First-principles data

compound, space group, system, theory, remark, result, expt.
Fe2Pd8Sb, C2/m, "(001) surface, 11.8 Å film", HSE06, doubtful: it includes the strain energy of another functional's geometry, surface formation energy 1.59 J m⁻², -
(100)-oriented Hf3CSb surface, Cmcm, 5.2 Å thick layer, rev-vdW-DF2, -, work function φ 3.79 eV, -
Al8Ni4RhCo, P2/m, -, r²SCAN-L, doubtful: it includes the strain energy of another functional's geometry, formation energy per atom -0.68 eV atom⁻¹, -
MoSi3C4, P1, -, r2SCAN, -, density of states N(E) averaged over approximately EF ± 0.4 eV 0.299 states/eV per atom, -
pyrochlore Sn2La2O7, -, "Hf at the Sn position (Hf_Sn), 1-in-8 replacement", DD-r²SCANH, -, calculated widest gap in the density of states around EF 5.681 eV; calculated energy gap between occupied and unoccupied states 5.681 eV, "undoped Sn2La2O7 (cubic, Fd-3m): optical gap 3.93 eV (hydrothermal powder, 13 nm crystallites, from absorption edge, UV-vis diffuse reflectance)"
Ni9Pt2Co, P4/mmm, "Ga at the Pt position (Ga_Pt), 1-in-8 replacement", PBEsol, -, density of states N(E) averaged over approximately EF ± 0.4 eV 1.407 states/eV per atom; spin polarization near the Fermi level -56.26 %; net magnetic moment of the simulation cell (spin only) 31.34 μB; largest local magnetic moment (spin contribution) 1.848 μB, -
β-Al2TiO5, Cmcm, "P substituting for Al, 1 in 12", PET-OMat-S+D3(BJ) (machine-learned potential), -, substitution energy 5.14 eV, -
Ag2Ga4As2SeS3, C2, -, PET-OMat-S (machine-learned potential), -, "speed of sound (shear waves, polycrystal) 2.273 km/s; θD from the mean sound velocity 264.5 K", -
Rh3W, P63/mmc, "Ga at the W position (Ga_W), Ga doping level: 25%", r2SCAN, -, cell length a 5.450 Å; lattice parameter c 4.350 Å; average nearest-neighbor distance at the 12-coordinate dopant site 2.716 Å; volume change per atom -0.383 %, -
ScSbS3, P21/m, -, PET-MAD-S 1.6+D3(BJ) (machine-learned potential), -, Hill-averaged shear modulus GH 19.31 GPa; Young's modulus (Voigt–Reuss–Hill average) 49.20 GPa; Hill-averaged Poisson ratio 0.274, -
ordered Mn5Ge1.5Si1.5, P-62m, "neutral antisite Ge on the Si sublattice (Ge_Si), 32-atom simulation cell, with respect to the elemental phases", MACE-MPA-0 (machine-learned potential), -, energy of formation 0.68 eV, -
Pd3SrP, C2/m, "Au at the Pd position (Au_Pd) (12-fold site), 1-in-18 replacement", LDA, doubtful: it includes the strain energy of another functional's geometry, substitution energy 0.43 eV, -
ordered GaTe0.5S0.5, -, "neutral antisite Ga on the S sublattice (Ga_S) in a sheet, 48-atom simulation cell, with respect to the elemental phases", LDA, doubtful: it includes the strain energy of another functional's geometry, energy of formation 2.46 eV, -
Fe3Co3Ni, Fmm2, -, PBEsol, -, cell volume per atom 10.7 Å³/atom, -
BiAg6Mg, P-6m2, -, r²SCAN-L, -, density of states N(E) averaged over approximately EF ± 0.4 eV 0.336 states/eV per atom, -
(10-10)-oriented AlGa5N3As3 surface, P31m, 10.7 Å thick layer, r2SCAN, -, average distance from each atom to its closest neighbor 2.043 Å; film thickness t from the outermost nuclear positions 10.21 Å; shortest nearest-neighbor distance 1.865 Å, -
Ag7MgBa2, P-4m2, "neutral antisite Mg on the Ag sublattice (Mg_Ag) (site 5 of 5), 30-site supercell", r2SCAN, -, average outward relaxation of the first-neighbor shell around the defect 0.146 Å; largest displacement magnitude among host-lattice atoms 0.444 Å, -
ordered In0.25Al0.75Sb0.25As0.75, P1, -, PBEsol, -, electron effective mass 0.09 mₑ, -
Fe4HfMg, F-43m, -, PBEsol, -, density of states N(E) averaged over approximately EF ± 0.4 eV 0.850 states/eV per atom; spin polarization near the Fermi level 2.88 %; largest local magnetic moment (spin contribution) 1.587 μB, -
Ga8N7P, Cm, "neutral Ga vacancy (site 3 of 6), 32-atom cell, from the pure elements", PBEsol, -, energy of formation 3.26 eV, -
AuTlSe, C2/m, "As at the Se position (As_Se), 1-in-12 replacement", r2SCAN, "doubtful: the average over energy may be far from the value at the Fermi level itself, and can even change the other way", density of states N(E) averaged over approximately EF ± 0.4 eV 0.141 states/eV per atom, -
FeNi, -, "film with its surfaces parallel to the (110) planes, ≈9-Å-thick layer, film plane {100} in the underlying cubic frame, outermost Fe exchanged for Cu", vdW-DF-cx, -, net spin moment 1.09 μB/atom, -
(11-20)-oriented CuAg3Co3 surface, R3m, 6.7 Å thick layer, r2SCAN, -, surface formation energy 1.29 J m⁻², -
AsP3, -, nanosheet, HSE06, doubtful, ionisation energy 6.32 eV, -